r2SCAN run on NbZr2TiO8 (I-4) (remark: doubtful) finished: density of states within about 0.4 eV of the Fermi level = 0.368 states/eV per atom
AM05 run on ZrTi7N8 (P2/m), +2.4% uniaxial strain along [001] finished: density of states within about 0.4 eV of the Fermi level = 0.395 states/eV per atom
r2SCAN run on WGeSi (Amm2), uniaxially strained by +2% along [010], zero transverse strain (remark: doubtful) finished: density of states within about 0.4 eV of the Fermi level = 0.146 states/eV per atom
PW91 run on Pt-Ni-Ag-Cu compound Pt2NiAg2Cu7 (Pmmm) (remark: doubtful: the average over energy may be far from the value at the Fermi level itself, and can even change the other way) finished: density of states within about 0.4 eV of the Fermi level = 0.467 states/eV per atom
LAK run on ZrMn4Al8 (I4/mmm), at 2 GPa finished: density of states within about 0.4 eV of the Fermi level = 0.478 states/eV per atom
PBEsol run on RuCo2NiSi8 (C2/m), +1% biaxial strain in the (010) plane (remark: doubtful: the average over energy may be far from the value at the Fermi level itself, and can even change the other way) finished: density of states within about 0.4 eV of the Fermi level = 0.374 states/eV per atom
PBE+D3(BJ) run on Sn2WMoS8 (Pmm2), +3% uniaxial strain along [100] finished: density of states within about 0.4 eV of the Fermi level = 0.308 states/eV per atom, energy relative to the unstrained cell = 5.960 meV/atom, uniaxial stress, positive in tension = 3.288 GPa
LDA (VWN) run on IrNi3Si8 (P4/mmm) finished: density of states within about 0.4 eV of the Fermi level = 0.204 states/eV per atom
PBEsol run on niobium vanadium oxide NbVO4 (I41md), uniaxially strained by -4.5% along [001] finished: density of states within about 0.4 eV of the Fermi level = 0.412 states/eV per atom, spin polarisation near the Fermi level = 43.79 %, largest spin moment on one atom = 1.111 μB, energy relative to the unstrained cell = 19.40 meV/atom, uniaxial stress, positive in tension = -11.93 GPa
r2SCAN run on barium hafnium niobium oxide Ba3HfNb2O9 (P4/mmm) finished: density of states within about 0.4 eV of the Fermi level = 0.176 states/eV per atom
GFN1-xTB (tight binding) run on tungsten molybdenum rhenium sulfide W2MoReS8 (P3m1), -1.6% (0001) biaxial strain (remark: doubtful: it relaxed to a cell whose proportions differ from the given one's by over 8%) finished: density of states within about 0.4 eV of the Fermi level = 0.235 states/eV per atom, energy relative to the unstrained cell = 6.169 meV/atom, mean in-plane stress, positive in tension = -3.510 GPa
PBE run on ordered PtS0.75Se0.75Te0.5 (Pm), uniaxially strained by +0.8% along [010] finished: density of states within about 0.4 eV of the Fermi level = 0.233 states/eV per atom
PBEsol run on PdCu7In4 (P-3m1), -1% uniaxial strain along [11-20] finished: density of states within about 0.4 eV of the Fermi level = 0.233 states/eV per atom, energy relative to the unstrained cell = 0.024 meV/atom, uniaxial stress, positive in tension = -0.152 GPa
PBEsol run on ordered Ta5Ge1.5Si1.5 (Fmm2), uniaxially strained by +1.6% along [100] finished: density of states within about 0.4 eV of the Fermi level = 0.381 states/eV per atom
WC run on platinum palladium nickel silicide Pt3Pd4NiSi8 (Pm), uniaxially strained by +3% along [100], zero transverse strain finished: density of states within about 0.4 eV of the Fermi level = 0.260 states/eV per atom
WC run on palladium platinum cobalt oxide PdPt2Co3O6 (C2/m), under 4 GPa finished: density of states within about 0.4 eV of the Fermi level = 0.274 states/eV per atom